Computed values

quartz (silica) in P3221, No. 154, Al_Si-N_O associate; PBE0; binding energy of the complex (Al_Si⁰ + N_O⁺ → (Al_Si-N_O)⁺, energy released on pairing) 1.80 eV; binding energy of the complex (Al_Si⁰ + N_O⁰ → (Al_Si-N_O)⁰, energy released on pairing) 1.61 eV; binding energy of the complex (Al_Si⁻ + N_O⁰ → (Al_Si-N_O)⁻, energy released on pairing) -0.18 eV; binding energy of the complex (Al_Si⁻ + N_O⁻ → (Al_Si-N_O)²⁻, energy released on pairing) -2.04 eV
Sn2Ni3 (001) surface in Pnma, No. 62, terminated by Sn over 3 Ni; r2SCAN; Δz of surface Sn (positive away from the slab center) 0.04 Å